At the HSE06-D3(BJ)//r2SCAN+rVV10 level, a neutral As atom on N's site in H-covered AlN(0001)-2×2 with N adatoms (1.00 nm² cell) (remark: r2SCAN+rVV10 missed its lab check; includes a rearrangement of the surface) shows a segregation energy from the sixth atomic layer to an adatom's place (negative if favourable) of -4.16 eV, a segregation energy from the sixth atomic layer to the second atomic layer (negative if favourable) of -4.78 eV and a segregation energy from the sixth atomic layer to the fourth atomic layer (negative if favourable) of -0.42 eV.
According to r2SCAN+rVV10, a neutral Y atom on Al's site in clean (2×2)-reconstructed AlN(000-1) with aluminum adatoms (1.00 nm² cell) (remark: this method missed its lab check) has a segregation energy from the sixth atomic layer to an adatom's place (negative if favourable) of -3.19 eV, a segregation energy from the sixth atomic layer to the second atomic layer (negative if favourable) of -2.50 eV and a segregation energy from the sixth atomic layer to the fourth atomic layer (negative if favourable) of -0.05 eV.
At the RPBE//r2SCAN+rVV10 level, a neutral Te atom on Ge's site in bare Ge(111)-(2×2) surface with adatoms (1.66 nm² cell) (remark: r2SCAN+rVV10 missed its lab check; includes a rearrangement of the surface) shows a segregation energy from the sixth atomic layer to an adatom's place (negative if favourable) of -2.28 eV, a segregation energy from the sixth atomic layer to the top atomic layer (a site that bears an adatom) (negative if favourable) of -1.92 eV, a segregation energy from the sixth atomic layer to the top atomic layer (a threefold site) (negative if favourable) of -2.01 eV, a segregation energy from the sixth atomic layer to the second atomic layer (negative if favourable) of -1.38 eV and a segregation energy from the sixth atomic layer to the third atomic layer (negative if favourable) of -0.75 eV.